First-principles data

- trigonal Y5C18P4 (P321, no. 150): r2SCAN+rVV10 total magnetic moment per atom 0.00 μB per atom
- tetragonal AuMn (P4/mmm, no. 123): r²SCAN total magnetic moment per atom 0.00 μB per atom
- cubic VMg7O8 (Fm-3m, no. 225): r2SCAN+U total magnetic moment per atom 0.00 μB per atom
- ScPt2Zn (Fm-3m): r²SCAN total magnetic moment per atom 0.00 μB per atom
- rhombohedral Mg4P6N12Te (R3m, no. 160): r²SCAN total magnetic moment per atom 0.00 μB per atom
- hexagonal Ti2SiN (P63/mmc, no. 194): r²SCAN total magnetic moment per atom 0.00 μB per atom
- tetragonal Pt2BeS3 (I-4m2, no. 119): r²SCAN total magnetic moment per atom 0.00 μB per atom
- cubic Au3Sc3Sb4 (I-43d, no. 220): HSEsol total magnetic moment per atom 0.00 μB per atom